Calculated properties

formula, space group, method, net magnetization [μB/atom]
Sc8ZrN6, R-3, r²SCAN, 0.00
orthorhombic Ba2CuSn3, #69, r²SCAN, 0.00